DFT results

W2CoPt (space group I4/mmm), (100) surface, 9.4 Å film / BLYP (remark: doubtful: it includes the strain energy of another functional's geometry) / surface energy per unit area: 2.2 J m-2
WPt<sub>3</sub> (space group Pmmn, No. 59), (100)-oriented surface, 9.1 Å thick / r²SCAN+SOC / vacuum work function: 5.4 eV
V5Al3 (space group I4/mmm) / PBEsol (remark: without LO-TO splitting) / maximum zone-center phonon frequency (no LO-TO splitting): 424 1/cm
Sr4Ag (space group I4/m), (001) surface, 8.1 Å film / r²SCAN+D3(BJ)-ATM+SOC (remark: doubtful) / average DOS within approximately ±0.2 eV of the Fermi level: 1.000 states/eV per atom
ZrIn<sub>2</sub> (space group I4<sub>1</sub>/amd, No. 141), (001)-oriented surface, 6.8 Å thick / r²SCAN / surface energy per unit area: 1.1 J m-2
Sr<sub>4</sub>Mg<sub>3</sub> (space group I4/mmm, No. 139) / HSE06 / calculated electronic band gap: 0.0 eV
Ru<sub>2</sub>GeSn (space group P4/mmm, No. 123), (110)-oriented surface, 6.5 Å thick / optB88-vdW / vacuum work function: 4.8 eV
Pb<sub>3</sub>Sn<sub>2</sub>S<sub>2</sub>Se<sub>3</sub> (space group R3m, No. 160) / PET-MAD-S 1.6 (machine-learned potential) / B<sub>0</sub>: 51 GPa
Sn<sub>2</sub>TiO<sub>4</sub> (space group P4<sub>2</sub>/mbc, No. 135), point defect Pd<sub>Sn</sub>, 1 in every 8 substituted / MS1 / cell spin magnetic moment: 0.000 Bohr magnetons / highest spin magnetic moment among all atomic sites: 0.000 Bohr magnetons
La<sub>2</sub>NiAl<sub>4</sub>Ge<sub>2</sub> (space group I4/mmm, No. 139), (101)-oriented surface, 16.6 Å thick / r²SCAN / average DOS within approximately ±0.2 eV of the Fermi level: 0.416 states/eV per atom
Sc<sub>6</sub>Ru<sub>5</sub>Fe (space group Immm, No. 71), neutral point defect Sc<sub>Ru</sub> (site 2 of 3), relative to the pure elements, supercell of 24 atoms / r²SCAN (remark: doubtful) / defect formation energy: 1.2 eV
Ga<sub>2</sub>Te<sub>5</sub> (space group Cmc2<sub>1</sub>, No. 36), isolated sheet, number of layers: 1 / r²SCAN+D3(BJ) / IP: 5.1 eV
V<sub>2</sub>MoFe (space group P4/mmm, No. 123), point defect Ni<sub>Fe</sub>, 1 in every 8 substituted / r²SCAN (remark: doubtful: the cells may be in different spin or electronic states, so their differences needn't come from the stated change) / average DOS within approximately ±0.4 eV of the Fermi level: 0.685 states/eV per atom / spin polarization near E<sub>F</sub>: 3.07 % / cell spin magnetic moment: 2.317 Bohr magnetons / highest spin magnetic moment among all atomic sites: 2.418 Bohr magnetons
AgInSbS<sub>4</sub> (space group Imma, No. 74), point defect P<sub>S</sub> (next to 1 Ag, 1 In and 2 Sb), 1 in every 16 substituted / HSEsol (remark: doubtful: the cells may differ in a second way, such as a distortion that only some of them made, so their differences needn't come from the stated change) / average DOS within approximately ±0.4 eV of the Fermi level: 0.163 states/eV per atom
CsCl-type RhIn (space group Pm-3m), Bi substituting for In, 1 in 16 / HSE06 (remark: doubtful: it includes the strain energy of another functional's geometry) / ΔE<sub>sub</sub>: 2.2 eV
BaPd<sub>2</sub>SnSb (space group P4/nmm, No. 129), neutral point defect V<sub>Ba</sub>, simulation box of 30 atoms / optB88-vdW / average DOS within approximately ±0.4 eV of the Fermi level: 0.554 states/eV per atom